Simulation summary

monoclinic HfO2 [P21/c], Ta on Hf's site next to Zr on Hf's site, charge -1, spin 1, about C1 symmetry, nucleus: Hf with 7 O at 2.06 to 2.24 Å, 4.04 Å from the atom with the most spin
functional: DFT-HSE06
remark: hardly checked against measurements for such a metal; the isotropic part lacks core polarization
Hf-177 isotropic HFCC: 4.34 MHz
axial part (A∥ − A_iso)/2 of the ¹⁷⁷Hf hyperfine tensor: 0.35 MHz